Computed values

According to r2SCAN-D4/SMD//B3LYP-D4, the SiF$_{3}$-SiH$_{3}$ silicon model cluster with its Si-Si bond oxidized by H$_{2}$O$_{2}$ + F⁻ in aqueous solution (microsolvated with 3 more H2O, 1 mol/L etchant, pre-formed etchant complex, alternative route, oxidation in several steps) (remark: this method missed its lab check) has an activation free energy at 25 °C (largest rise from the reactants or any earlier minimum) of 19.4 kJ mol⁻¹.
According to RPBE//rev-vdW-DF2, the reaction Al(N(CH3)2)3* → Al(N(CH3)2)2* + N(CH3)2* on Al/Ni-terminated NiAl(110) precovered with 3.0 (EtCp) per nm² (in-plane cell area 1.64 nm²) (remark: the layer rearranges into a higher form than its reference, and a lower one may exist) has an E$_{a}$,app (from the gas-phase reactant) of 4.01 eV.
According to r2SCAN on HSE06 geometries, the Ti–N complex (TiHf–NO) in monoclinic HfO$_{2}$ (charge 0, spin 1/2, on the O site with 3 Hf at a mean 2.08 Å, about C1 symmetry, nucleus: Hf with 6 O at 2.02 to 2.27 Å and 1 N at 2.22 Å, 2.22 Å from the atom with the most spin) (remark: hardly checked against measurements for such a metal; this charge is never the stable one; the isotropic part lacks core polarization) has a Hf-177 isotropic HFCC of -17.8 MHz and a ¹⁷⁷Hf anisotropic hyperfine parameter b (A∥ = a + 2b) of -0.59 MHz.
According to HSE06 on r2SCAN geometries, an O atom (bonded to 1 Ga and 2 Zn at 1.82 to 1.91 Å) (the lower in coupling of 2 such) in Ga-Zn-O in the amorphous phase (Ga:Zn at. ratio 2:1) (pristine structure from quench run 4) (remark: such values missed their lab check; a learned potential made the glass) has a C_Q (e²qQ/h) of ¹⁷O of 4.82 MHz.
According to rev-vdW-DF2 with HSE06 band edges, a Ti-on-Bi substitution (TiBi) in tellurobismuthite (Bi$_{2}$Te$_{3}$) (each chemical potential set to the energy per atom of the pure element) (remark: not checked against measurements) has an E$_{form}$ (E$_{F}$ at midgap) of -0.75 eV and an energetically most favorable charge state, Fermi level halfway between VBM and CBM of 1 e.
At the PBEsol on HSE06 geometries level, N on C's site next to S on C's site in C [Fd-3m] (charge 0, spin 1/2, about Cs symmetry, nucleus: N with 3 C at 1.44 to 1.45 Å, part of the defect, 2.13 Å from the atom with the most spin) (remark: this charge is never the stable one) shows a ¹⁴N isotropic hyperfine coupling constant of 0.03 MHz, a dipolar hyperfine coupling T of ¹⁴N (A∥ = A$_{iso}$ + 2T) of 0.54 MHz, a ¹⁴N nuclear quadrupole coupling constant of -7.84 MHz and a net spin within the atom's Voronoi cell of 0.015 electrons.
At the HSE06 level, an Y-on-Ge substitution (YGe) in hexagonal GeO$_{2}$ (charge +1, spin 1, about C1 symmetry, nucleus: O with 1 Ge at 1.71 Å and 1 Y at 2.07 Å, 2.78 Å from the atom with the most spin) (remark: a lower, rearranged state exists; the ground state is unsure) shows an atomic p spin population ρ$_{p}$ (PAW sphere) of 0.031 electrons.
According to r2SCAN+rVV10, polar orthorhombic (Pca21) Hf$_{0.25}$Zr$_{0.75}$O$_{2}$ with Ti on 6.25% of the cation sites (relaxed lattice parameters and positions (zero stress), one Zr$_{23}$Hf$_{7}$Ti$_{2}$O$_{64}$ SQS, no configurational averaging) has an ECN of Ti of 5.8, a mean bond length of titanium atoms of 2.010 Å, an ECN of Zr of 6.7, a mean bond length of zirconium atoms of 2.143 Å, an ECN of Hf of 6.8 and a mean bond length of hafnium atoms of 2.130 Å.
According to rev-vdW-DF2, Ta(CH$_{3}$)$_{2}$(NH)Cl$_{2}$ adsorbed on the nitrogen-terminated (10$\bar{1}$1) face of epsilon-phase TaN (remark: some starts fell apart, so it may be short-lived) has a Ta-N bond length of the adsorbed species of 2.03 Å.
According to ωB97M-V/SMD//B3LYP-D4, the first transition state for aqueous cleavage of the Ge-O bond in Ge(OGeH$_{3}$)(OH)$_{2}$-OGeH$_{3}$, a cluster model of GeO$_{2}$, by H$_{2}$O$_{2}$ with its O-O bond intact (3 further explicit waters, etchant at 1 mol/L, associative path; at this point: Ge-O forms and H transfer) has a Ge–O(leaving group) Wiberg bond index of 0.71, a central Ge atomic charge (IAO) of 1.70 e, a q$_{IAO}$(leaving O) of -0.92 e and a Wiberg bond index of the forming Ge–O bond of 0.39.
At the optB88-vdW on rev-vdW-DF2 geometries level, an ordered monolayer of the sulfonic acid C8H18O3S (R-SO3H → RSO3* + ½ H2, R = octyl) on pristine (111) facet of Pt (2-molecule cell, 4.28 molecules/nm²) (remark: not checked against measurements; noisy by about 0.05 eV) shows a work function of the surface without the monolayer of 6.00 eV.
According to ωB97M-V/SMD//B3LYP-D4 with no outer waters, [Ba(C$_{2}$H$_{4}$NO$_{2}$)(OH)(H$_{2}$O)$_{6}$] dissolved in water (distorted dodecahedral, singlet, ligand bound by 1 carboxyl O; ligand, in any protonation state: glycinate) has an intrinsic atomic orbital (IAO) charge of the Ba atom of 1.83 e, an intrinsic atomic orbital charge on the glycinate ligand of -0.74 e, a mean IAO partial charge on the H₂O ligands of -0.04 e, an IAO partial charge of the OH ligand of -0.82 e and a partial charge on the most positive H atom from intrinsic atomic orbital analysis of 0.423 e.
According to PBE0-D3(BJ)/SMD//B3LYP-D4, the oxidation of SiH-H at its Si-H bond, on an edge of an H-capped ten-atom cage cluster of silicon mimicking the (100) face, by H$_{2}$O$_{2}$ with NH$_{3}$ in aqueous solution (microsolvated by 3 additional waters, 1 M etchant with its components preassociated, oxidation via a stepwise route) (remark: this method missed its lab check; the change with temperature is unreliable) has a log10 of the pseudo-first-order Eyring rate constant per bond in s⁻¹ at 80 °C and 1 mol/L preassociated etchant of -2.3.
At the r2SCAN+rVV10 on rev-vdW-DF2 geometries level, an ordered monolayer of the phosphonic acid C18H39O3P (R-PO(OH)2 → RPO3H* + H*, R = octadecyl, H* on a surface anion) on bare monoclinic ZrO2(001) (2.48 molecules per nm², 2 per cell) (remark: this kind of calculation missed its lab check; such changes were mostly too negative; the surface may rebuild to a lower form; protons moved, so the layer isn't quite the equation's product; includes a rearrangement of the surface) shows a Φ$_{coated}$ − Φ$_{uncoated}$ (step in E$_{vac}$ at zero band bending) of -1.50 eV.
According to r²SCAN, an In atom (bonded to 5 O; to 6 O without the defect; 2.16 Å from the defect) at an O vacancy holding one H (charge -1; as H on metal; the missing O was bonded to 2 In, 1 Ga and 1 Zn; nearest metals Zn at 2.0 Å, In at 2.2 Å, In at 2.3 Å, Ga at 2.5 Å and Ga at 3.3 Å) in non-crystalline In–Ga–Zn oxide with [In]:[Ga]:[Zn] = 4:1:1 (remark: not checked against measurements; a learned potential made the glass; it may ionize in a larger cell; metals trap two of the electrons, and in HSE06 such forms are almost never as stable as charge +1; without the cell's charged background, about 0.2 eV higher per unit of positive charge; with the core hole its sign may differ) has an initial-state chemical shift of the In 1s binding energy from its mean in the defect-free film of 0.35 eV and an initial-state contribution to the In 1s binding energy shift, referenced to the same atom with no defect present of 0.30 eV.
At the LAK on r2SCAN geometries level, an O atom (bonded to 4 In; 1.64 Å from the defect) at an O vacancy (charge +2; the missing O was bonded to 4 In; nearest metals In at 2.1 Å, In at 2.2 Å, In at 2.5 Å, In at 2.7 Å and In at 3.0 Å) in non-crystalline In–Ga–Zn oxide with [In]:[Ga]:[Zn] = 10:1:1 (remark: such values missed their lab check; a learned potential made the glass; includes a lasting rearrangement of the glass) shows a C_Q (e²qQ/h) of ¹⁷O of 3.50 MHz.
According to r²SCAN, Sb-substituted rutile GeO$_{2}$ (P42/mnm) ([Sb] = 7.5×10²⁰ cm⁻³, 2.08% of Ge sites) (without spin-orbit coupling, periodic arrangement of neutral dopant atoms, undoped bulk r2SCAN cell dimensions) (remark: the same calculation in HSE06 missed its lab check) has a computed E$_{g}$(doped) − E$_{g}$(undoped), taken between host-like band edges of -0.033 eV.
According to HSE06, the Mn–Al complex (MnGa–AlGa) in GaN (charge 0, spin 2, about Cs symmetry, nucleus: Mn with 4 N at 1.95 to 2.02 Å, part of the defect and with the most spin) (remark: transition-metal guests' couplings missed their lab check; the orbital term is left out, and may be large) has a ⁵⁵Mn principal hyperfine coupling constant of smallest magnitude of -57.4 MHz, a ⁵⁵Mn A-tensor principal component (middle by magnitude) of -110 MHz, a ⁵⁵Mn hyperfine matrix eigenvalue with the largest absolute value of -126 MHz and a core contribution to the isotropic hyperfine coupling A$_{iso}$(⁵⁵Mn) of -236 MHz.
According to HSE06 ΔSCF on r2SCAN geometries, an In atom (with a share of the trapped electrons; neighbours O at 2.10, 2.24, 2.28 and 2.46 Å; nearest metal Ga at 2.62 Å; 2.2 Å from the defect) at an O vacancy holding one H (charge -1; as H on metal; the missing O was bonded to 3 In and 1 Ga; nearest metals Ga at 1.8 Å, In at 2.2 Å, In at 2.4 Å, In at 2.5 Å and Ga at 3.4 Å) in non-crystalline In–Ga–Zn oxide with [In]:[Ga]:[Zn] = 2:1:2 (remark: not checked against measurements; a learned potential made the glass; it may ionize in a larger cell; metals trap two of the electrons, and in HSE06 such forms are almost never as stable as charge +1; without the cell's charged background, about 0.2 eV higher per unit of positive charge) has an In 3d BE shift vs. mean In BE of the defect-free film of -0.43 eV.
According to PBEsol ΔSCF on r2SCAN+rVV10 geometries, a C atom (in C4F5; bonded to F and 2 C, and to N of the surface) of reacted octafluorocyclobutane (split into C4F5 (on N and Si) and 3 × F (on Si)) on bare β-Si$_{3}$N$_{4}$ (0001) surface (adsorbed at a surface density of 0.67 × 10¹⁴ per cm²) (remark: not checked against measurements; the surface is metastable, as it has a lower form; other products may be lower) has a core-level C 1s binding-energy shift (relative to C bonded to 2 F and 2 C in gaseous C4F8) of -2.19 eV.
According to B2GP-PLYP-D3(BJ)//ωB97X-D3(BJ), gaseous MnCp(CO)2(CNMe) (name: dicarbonyl(cyclopentadienyl)(methyl isocyanide)manganese) (remark: not checked against measurements; the double hybrid and the other functionals disagree) has a vertical IE of 7.69 eV and an adiabatic ionization energy (AIE) of 7.72 eV.
At the ωB97M-V//PBE0-D3(BJ) level, the gas-phase reaction LaCp2(SiH3) → LaCp2 + SiH3 (remark: not checked against measurements) shows a reaction Gibbs energy, Δ$_{r}$G, at T = 700 K and p = 1 bar of 149 kJ mol⁻¹.
At the TASK level, As_Ga near the Al$_{2}$O$_{3}$/cation-terminated In$_{0.5}$Ga$_{0.5}$As(001) interface (bottom cation-terminated (001) In$_{0.5}$Ga$_{0.5}$As/Al$_{2}$O$_{3}$ interface #2, site 9.3 Å into In$_{0.5}$Ga$_{0.5}$As) (remark: one site in one model; shallow levels aren't counted) shows a charge state with minimum formation energy at the In$_{0.5}$Ga$_{0.5}$As VBM of 2 e and a stable charge q at the In$_{0.5}$Ga$_{0.5}$As conduction-band edge Fermi level position of 0.00 e.
According to ωB97X-D3(BJ), the vapor-phase conversion of Ru(C$_{6}$H$_{6}$) into RuH(C$_{6}$H$_{6}$)F via HF oxidative addition has a q(Ru) (Hirshfeld, product) of 0.38 e.